| crystal | case | method | remark | smallest bond length d(Al–O) [Å] | longest Al–O bond length [Å] |
|---|---|---|---|---|---|
| pristine (0001) facet of α-phase Al₂O₃ | surface Al atom (bonded to 6 O; 0.7 Å below the adsorbate-free surface's top heavy atom) beside reacted GeCl4 (split into Cl3Ge (on Al and O) and Cl (on Al)), surface coverage 0.73 nm⁻² | r²SCAN+rVV10 | other products may be lower | 1.73 | 2.09 |